{"formula": "interstitial H in the near-interface region of a pseudomorphic Al₀.₂₅Ga₀.₇₅As/GaAs(001) heterostructure", "case": "5.6 Å into the Al0.25Ga0.75As from interface 1, bonded to 1 As + 1 Ga at charge +1, bonded to 1 Al at charge -1", "xc": "r²SCAN", "remark": "one site in one model; a metastable level in HSE06; the same calculation in HSE06 missed its lab check", "ε(0/-1) − E_VBM, GaAs [eV]": 0.04}
{"formula": "Ga dangling bond (two As and one O neighbours) near the interface of Al₂O₃ on Ga-terminated GaAs(001)", "case": "in the GaAs layer, 0.5 Å from its lower cation-terminated (001) boundary with Al₂O₃ (interface 2)", "xc": "HISS", "remark": "one site in one model; the same calculation in HSE06 failed its lab check on Si and SiC", "ε(+1/0) − E_VBM, GaAs [eV]": 1.04, "ε(0/-1) − E_VBM, GaAs [eV]": 1.34}